Calculated properties

compound	space group	case	functional	result
HfVAu4	P4/mmm	(101) surface, 9.6 Å film	r²SCAN	magnetic moment per atom 0.4 μB/atom
Cs4O4Rh	C2/m, #12	-	LDA	largest local magnetic moment (spin contribution) 1.446 μB